A 2D sheet of GeSb2Te4 (strained +1% along both in-plane axes) was studied in WC, where its computed bandgap equals 0.18 eV.
Within rev-vdW-DF2, Au2AlBC2 (P-6m2) is found to have a computed bandgap of 0.00 eV.
Within PBE+D3(BJ), AlCl3 (C2/m, no. 12) (-1% [010] uniaxial strain) is found to have a computed bandgap of 5.13 eV.
Within HSE06@PBE, Al8P3As5 (Pm) (-1.2% uniaxial strain along [001]) is found to have a computed bandgap of 1.96 eV.